First-principles data

formula & symmetry & case & functional & remark & result \\
\hline
TaHf$_{2}$TiSe$_{8}$ & P2/m, #10 & $\mathrm{Sb_{Se}}$ (site 2 of 4), substituted fraction x = 1/16 & HISS & - & density of states within about 0.4 eV of the Fermi energy 0.214 states/eV per atom \\
Rh$_{4}$CaP$_{3}$ & P4/mmm, #123 & $\mathrm{V_{P}}^{0}$ (8-fold site), 32 atoms per supercell & SCAN+rVV10 & - & density of states within about 0.4 eV of the Fermi energy 0.320 states/eV per atom \\
Ti2IrRhCo2Al2 & P-4m2 & - & BEEF-vdW & - & density of states within about 0.4 eV of the Fermi energy 0.515 states/eV per atom; spin polarisation in the vicinity of the Fermi level 44.82 %; largest local magnetic moment (spin contribution) 0.953 μ_B \\
Al$_{6}$Mn & Cmcm, #63 & $\mathrm{Sb_{Al}}$ (site 1 of 3), substituted fraction x = 1/24 & WC & - & density of states within about 0.4 eV of the Fermi energy 0.308 states/eV per atom \\
Y3Ru3Ga8 & C2/m & Ca substituting for Y (16-fold site), 1 in 6 & HSE & - & density of states within about 0.4 eV of the Fermi energy 0.378 states/eV per atom \\
Al$_{4}$CuIr$_{3}$La$_{2}$ & C222, #21 & $\mathrm{Zn_{Al}}$ (site 2 of 3), substituted fraction x = 1/12 & GGA-PBEsol & - & density of states within about 0.4 eV of the Fermi energy 0.662 states/eV per atom \\
Fe$_{4}$LuB & P6/mmm, #191 & $\mathrm{V_{Lu}}^{0}$ (20-fold site), 36 atoms per supercell & GGA-PBEsol & - & density of states within about 0.4 eV of the Fermi energy 0.935 states/eV per atom; spin polarisation in the vicinity of the Fermi level -14.75 %; net magnetic moment of the simulation cell (spin only) 41.62 μ_B; largest local magnetic moment (spin contribution) 2.333 μ_B \\
Ba2Mg2Au2Si3Ge & C2 & - & r²SCAN & - & density of states within about 0.4 eV of the Fermi energy 0.277 states/eV per atom; ΔE$_{mix}$ vs. I$\bar{4}$m2 BaMgAuSi$_{2}$ and I$\bar{4}$m2 BaMgAuGe$_{2}$ -3.007 meV atom⁻¹ \\
MoNbTaP$_{3}$ & P3m1, #156 & $\mathrm{W_{Ta}}$, substituted fraction x = 1/4 & SCAN & - & density of states within about 0.4 eV of the Fermi energy 0.360 states/eV per atom \\
NiFeHf$_{6}$ & Fmmm, #69 & - & GGA-PBEsol & - & density of states within about 0.4 eV of the Fermi energy 1.018 states/eV per atom \\
ordered ZrAgSi$_{0.75}$Ge$_{1.25}$ & I4mm, #107 & - & r²SCAN & - & density of states within about 0.4 eV of the Fermi energy 0.377 states/eV per atom; ΔE$_{mix}$ vs. P4/nmm ZrAgGe$_{2}$ and P4/nmm ZrAgSi$_{2}$ 9.618 meV atom⁻¹ \\
CrB-type NbB & Cmcm & Pt substituting for Nb, 1 in 14 & DFT-LDA & - & density of states within about 0.4 eV of the Fermi energy 0.319 states/eV per atom \\
AgAu$_{2}$ & Cmcm, #63 & - & r²SCAN & - & density of states within about 0.4 eV of the Fermi energy 0.262 states/eV per atom \\
Y2Co12P7 & P-6 & Se substituting for P (site 1 of 3), 1 in 14 & r2SCAN+rVV10 & doubtful: the cells may differ in a second way, such as a distortion that only some of them made, so their differences needn't come from the stated change & density of states within about 0.4 eV of the Fermi energy 0.473 states/eV per atom; spin polarisation in the vicinity of the Fermi level 20.48 %; net magnetic moment of the simulation cell (spin only) 12.53 μ_B; largest local magnetic moment (spin contribution) 1.264 μ_B \\
V$_{2}$MgO$_{4}$ & Imma, #74 & $\mathrm{S_{O}}$ (next to 2 Mg and 2 V), substituted fraction x = 1/16 & r2SCAN+D3(BJ) & - & density of states within about 0.4 eV of the Fermi energy 0.238 states/eV per atom; spin polarisation in the vicinity of the Fermi level 99.98 %; net magnetic moment of the simulation cell (spin only) 16 μ_B; largest local magnetic moment (spin contribution) 1.788 μ_B \\
CoV$_{3}$Hf$_{2}$ & R$\bar{3}$m, #166 & $\mathrm{v_{Co}}^{0}$, 24 atoms per supercell & HSE03 & doubtful: the average over energy may be far from the value at the Fermi level itself, and can even change the other way & density of states within about 0.4 eV of the Fermi energy 0.922 states/eV per atom \\